First-principles data

Calculations on Sc₃Si₂N₃O₄ [I4̄m2, No. 119] with SevenNet-0 (machine-learned potential) yield an E_f of -2.10 eV atom⁻¹.
Calculations on ordered TiGa₀.₅Al₀.₅ [Pmm2, No. 25] with PET-OMat-S (machine-learned potential) yield an E_f of -0.44 eV atom⁻¹.
Calculations on CuPt-ordered In2PAs [R3m] with PBE yield an E_f of -0.24 eV atom⁻¹.
Calculations on Hf₂ScKO₆ [I4̄2m, No. 121] with r2SCAN yield an E_f of -3.36 eV atom⁻¹.
Calculations on NbAg₃S₄ [P4̄3m, No. 215] with PBEsol yield an E_f of -0.48 eV atom⁻¹.
With r2SCAN, we obtain for ordered Hf₀.₂₅Ti₀.₇₅C [C2/m, No. 12] an E_f of -1.04 eV atom⁻¹.
With LDA, we obtain for Ga₂NSb [P3m1, No. 156] (remark: doubtful: it includes the strain energy of another functional's geometry) an E_f of -0.14 eV atom⁻¹.
With MACE-MPA-0 (machine-learned potential), we obtain for CsBaClI2 [P4/mmm] an E_f of -2.00 eV atom⁻¹.
With PBEsol, we obtain for Y2ScGaN4 [R3m] an E_f of -1.39 eV atom⁻¹.
Calculations on LaB₁₂Pb [P4/mmm, No. 123] with LDA (remark: doubtful: it includes the strain energy of another functional's geometry) yield an E_f of -0.19 eV atom⁻¹.
Calculations on NbZrPb₂O₆ [P4/mmm, No. 123] with PBE (remark: doubtful: it includes the strain energy of another functional's geometry) yield an E_f of -2.16 eV atom⁻¹.
Calculations on ordered Sc₀.₇₅Al₀.₂₅N [Cmmm, No. 65] with r2SCAN (remark: doubtful: it includes the strain energy of another functional's geometry) yield an E_f of -1.94 eV atom⁻¹.
With SevenNet-0 (machine-learned potential), we obtain for AuK₅CO [R3m, No. 160] an E_f of -0.02 eV atom⁻¹.
Calculations on Sn4GeS5Se5 [P3m1] with r2SCAN+rVV10 (remark: doubtful: it includes the strain energy of another functional's geometry) yield an E_f of -0.44 eV atom⁻¹.
Calculations on ordered Mg₀.₅Cd₀.₅SnO₃ [R3, No. 146] with SevenNet-0 (machine-learned potential) yield an E_f of -1.79 eV atom⁻¹.
Calculations on ordered PbSe₀.₂₅Te₀.₇₅ [C2/m, No. 12] with SCAN (remark: doubtful: it includes the strain energy of another functional's geometry) yield an E_f of -0.45 eV atom⁻¹.